Calculated properties

r2SCAN predicts that NbLi4O4 (I4/m) has an interband imaginary permittivity ε″ at 0.5 eV of 0.00, an interband imaginary permittivity ε″ at 0.75 eV of 0.00, an interband imaginary permittivity ε″ at 1 eV of 0.00, an interband imaginary permittivity ε″ at 1.25 eV of 0.00, an interband imaginary permittivity ε″ at 1.5 eV of 0.00 and an interband imaginary permittivity ε″ at 2 eV of 0.00. r2SCAN predicts that Ir4Sr2Ge3Sb (P-4m2) has an interband imaginary permittivity ε″ at 0.5 eV of 46, an interband imaginary permittivity ε″ at 0.75 eV of 41, an interband imaginary permittivity ε″ at 1 eV of 32, an interband imaginary permittivity ε″ at 1.25 eV of 24, an interband imaginary permittivity ε″ at 1.5 eV of 34 and an interband imaginary permittivity ε″ at 2 eV of 16. r2SCAN gives Sr3Rh7B2 (R-3m) an interband imaginary permittivity ε″ at 3 eV of 9.1 and an interband imaginary permittivity ε″ at 5 eV of 7.2. r2SCAN gives AlPtScSi (Cmc21) an interband imaginary permittivity ε″ at 3 eV of 15 and an interband imaginary permittivity ε″ at 5 eV of 9.3.